Computed values

| crystal | case | functional | remark | electric quadrupole interaction constant C_Q(⁶⁷Zn) [MHz] | electric field gradient asymmetry parameter |
|---|---|---|---|---|---|
| glassy InGaZnO4 | Zn atom (bonded to 4 O; 3.65 Å from the defect) at an O vacancy (charge 0; the missing O was bonded to 1 Ga and 2 Zn; nearest metals Zn at 1.6 Å, Ga at 1.7 Å, Zn at 1.8 Å, Zn at 2.7 Å and Zn at 3.3 Å) | r2SCAN | such values missed their lab check; a learned potential made the glass | -20.9 | 0.75 |